First-principles data

According to LDA, tetragonal dimanganese silicate (I-42m, tetragonal) (remark: not the ground state) has an enthalpy of formation of -2.00 eV/atom. In experiments on Mn2SiO4 (Pnma), the formation enthalpy is -1730.5 kJ/mol (298 K).